With r2SCAN, we obtain for the (101) surface of orthorhombic Cu1 Ga3 Sc2 [Pmm2, orthorhombic] a surface energy σ of 1.4 J/m2. With r2SCAN, we obtain for the (310) surface of orthorhombic Ca1 F6 Ni2 [Pbcn, orthorhombic] a surface energy σ of 0.7 J/m2. With r2SCAN, we obtain for the (112̄0) surface of rhombohedral As1 Bi3 Te6 [R3m, rhombohedral] a surface energy σ of 0.4 J/m2. With r2SCAN, we obtain for the (101̄0) surface of rhombohedral Co2 Fe5 [R3̄m, rhombohedral] a surface energy σ of 2.9 J/m2. With r2SCAN, we obtain for the (111̄) surface of monoclinic Ir1 S1 Sn1 [P2₁/c, monoclinic] a surface energy σ of 1.3 J/m2. With r2SCAN, we obtain for the (010) surface of orthorhombic Ca1 N3 Ti2 [Immm, orthorhombic] a surface energy σ of 1.3 J/m2. With r2SCAN, we obtain for the (101̄3) surface of C40 tantalum disilicide a surface energy σ of 2.3 J/m2. With r2SCAN, we obtain for the (101̄) surface of monoclinic Sm(IO₃)₃ (samarium iodate) [P2₁/c, monoclinic] a surface energy σ of 0.4 J/m2. With r2SCAN, we obtain for the (10-10) surface of La5CuBi3 [P63/mcm] a surface energy σ of 0.7 J/m2. With r2SCAN, we obtain for the (11-24) surface of LaCuSn [P63/mmc] a surface energy σ of 1.0 J/m2. Calculations on the (111) surface of tetragonal Ga1 Ge2 Sb1 [I4̄2d, tetragonal] with r²SCAN+rVV10 yield a surface energy σ of 0.9 J/m2. With r²SCAN+rVV10, we obtain for the (103) surface of Ca2GdO3 [Immm] a surface energy σ of 0.8 J/m2. Calculations on the (001) surface of monoclinic Se4 Sn3 Sr1 [Pm, monoclinic] with r2SCAN yield a surface energy σ of 0.3 J/m2. With r2SCAN, we obtain for the (102) surface of tetragonal Ga8 Mg3 N16 Pb1 Sn4 [I4̄m2, tetragonal] (remark: may be polar) a surface energy σ of 1.6 J/m2. With r²SCAN+rVV10, we obtain for the (010) surface of InSn2Bi [Pmmn] a surface energy σ of 0.6 J/m2. Calculations on the (011̄1) surface of trigonal Hg1 Sb2 [P3̄m1, trigonal] with r2SCAN (remark: perhaps lowered by a distortion) yield a surface energy σ of 0.3 J/m2.